DFT results

Ta2RbSe4 [C2/m] by r²SCAN+rVV10 -> EFG tensor eigenvalue V_zz for Rb -8.11 ×10²¹ V/m², η_Q(Rb) 0.20, absolute value of the nuclear quadrupole coupling constant of rubidium 26.2 MHz, highest pure quadrupole resonance frequency of rubidium 13.2 MHz, EFG tensor eigenvalue V_zz for Ta 9.00 ×10²¹ V/m², η_Q(Ta) 0.62
V2TiSi6 [C222] by r²SCAN -> EFG tensor eigenvalue V_zz for Ti -2.17 ×10²¹ V/m², η_Q(Ti) 0.09, absolute value of the nuclear quadrupole coupling constant of titanium 13.0 MHz, highest pure quadrupole resonance frequency of titanium 2.78 MHz, EFG tensor eigenvalue V_zz for V -1.75 ×10²¹ V/m², η_Q(V) 0.96